Formula & Symmetry & System & Functional & Remark & d_min(N–N) at the defect [Å] \\
\hline
wurtzite GaN & P63mc & interstitial N next to interstitial N, charge +2, Cs symmetry & RPBE at r2SCAN's lattice & the defect has a further local mode, which wasn't calculated & 1.290 \\